{"compound": "amorphous In-Ga-Zn oxide (In:Ga:Zn = 1:3:6)", "system": "O atom (neighbours Ga at 1.84 Å (which has 4 O), Zn at 1.93 Å (4 O), In at 2.21 Å (6 O); 3.0 Å from the defect) at an O vacancy (charge +2; the missing O was bonded to 1 Ga and 3 Zn; nearest metals Zn at 2.0 Å, Zn at 2.0 Å, Ga at 2.2 Å, Zn at 2.8 Å and Ga at 3.0 Å), 1 eV broadening, energy scale calibrated to ZnO's measured peak", "method": "LAK with a full core hole on r2SCAN geometries", "remark": "such values missed their lab check; a learned potential made the glass; includes a lasting rearrangement of the glass", "O K-edge absorption onset at a cross section of 0.25 Mb [eV]": 531.61, "normalized first moment of the O K-edge XAS spectrum over 528–548 eV [eV]": 538.55, "O K-edge NEXAFS peak position (1st of 3) [eV]": 533.2, "absorption peak position E_peak at the O K edge (peak 2 of 3) [eV]": 537.2, "energy position of peak 3 of 3 in the O K-edge absorption spectrum [eV]": 544.7}